Computed values

When B₂Al₅P₂As₅ [R3m] is calculated with PET-MAD-S 1.6 (machine-learned potential) (remark: without LO-TO splitting), the highest Γ-point phonon frequency is 623 cm⁻¹. We ran LAK on ordered Ba₀.₅Sr₀.₅Hf₀.₅Ti₀.₅O₃ [P4/nmm] (remark: doubtful: it includes the strain energy of another functional's geometry) and found that its energy relative to the ordered F-43m structure is 8.560 meV per atom. When FeCo₉ [P-6m2] (at 4.5 GPa) is calculated with PBE, the V/N is 10.7 Å³ per atom. When ordered Cd₀.₂Hg₀.₈S [P3m1] is calculated with Stillinger-Weber (force field) (remark: without LO-TO splitting), the highest Γ-point phonon frequency is 369 cm⁻¹. We ran PBE on KLiSbNbO₆ [R3] and found that its ΔE_f is -1.99 eV per atom. We ran MACE-MPA-0 (machine-learned potential) on ScInC₃N₆ [R3c] and found that its wavenumber of the lowest-lying optical phonon at the Brillouin zone centre (negative if imaginary) is 70.68 cm⁻¹. When a sheet of NbOBrI (-0.75% biaxial strain in its plane) is calculated with MACE-MPA-0 (machine-learned potential), the strain energy is 1.206 meV per atom and the average in-plane stress (tensile positive) is -0.717 N/m. When MnFe₂ [C2/m] (uniaxially strained by -0.75% along [100]) is calculated with MEAM (force field) (remark: doubtful), the strain energy is 0.253 meV per atom and the uniaxial stress (+ tensile, − compressive) is -0.928 GPa. When ordered Ca₀.₅Sr₀.₅TiO₃ [P4/mmm] (at 6 GPa) is calculated with rigid-ion Morse (force field), the V/N is 11.4 Å³ per atom. When Mg₃GdNi₈ [R3m] is calculated with PBE+U, the unit cell dimension a is 4.884 Å and the c lattice constant is 24.03 Å. When PbSi₇ [Pm] (at the lattice parameters of GeSi₇) is calculated with GFN1-xTB (tight binding), the density of states within about 0.2 eV of the Fermi energy is 0.163 states/eV per atom. We ran r2SCAN on Ba₂BiTaO₆ [I4/m] and found that its V/N is 15.8 Å³ per atom.